An Al atom occupying a Si lattice site (AlSi) (9-fold site) in Zr5Si3 [#69] (1/12 substitution) was studied in MS1, where its density of states within about 0.4 eV of the Fermi level equals 0.929 states/eV per atom.

A Sr atom occupying a K lattice site (SrK) in KLaSiS4 [#4] (1/4 substitution) was studied in HSE06 (remark: doubtful: it includes the strain energy of another functional's geometry), where its substitution energy equals 0.4 eV.